crystal	space group	system	method	calculated widest gap near the Fermi level [eV]	calculated gap between filled and empty levels [eV]	net spin moment of the cell [μB]	largest spin moment on one atom [μB]
ordered In0.375Ga0.25Al0.375N	Cmm2	Zn-for-Ga substitution (Zn_Ga) (site 2 of 2), 1 in 4	SCAN0	1.335	0.000	1	0.221